1. gaseous FeCpCl, name: chloro(cyclopentadienyl)iron: ωB97M-V//ωB97X-D3(BJ) Fe 3d share of the extra electron's orbital in the relaxed anion 73 %, Fe 4s share of the extra electron's orbital in the relaxed anion 23 %, root-mean-square radius of the extra electron's orbital in the relaxed anion 1.3 Å